Computed values

Q: What does SOGGA give for Pb5S4Te in R-3m (remark: doubtful: it includes the strain energy of another functional's geometry)?
A: The energy of formation is -0.5 eV/atom.

Task: estimate the DFT-r2SCAN result for Mg7ZnGe4 in P-43m.
Answer: highest zone-centre vibration of the computed cell 336.0 cm⁻¹